Simulation summary

Formula, Space group, System, Functional, Conduction band minimum below the vacuum level [eV], measured
1T-HfS2, P-3m1, "sheet, 1 layer", r2SCAN, 5.11, -
barium sulfide, #194, "(11-20) surface plane, 10.9 Å film", PBEsol, 2.30, "BaS (cubic, Fm-3m): electron affinity 0.84 eV (800 K)"